r2SCAN run on brownmillerite In₂Sr₂O₅ (Ima2, orthorhombic) finished: distance from O to its farthest first-shell neighbor = 2.655 Å
r2SCAN run on beta-gallium oxide, under biaxial strain of -1% in the (001) plane finished: distance from O to its farthest first-shell neighbor = 2.061 Å, strain perpendicular to the (001) plane = 0.658 %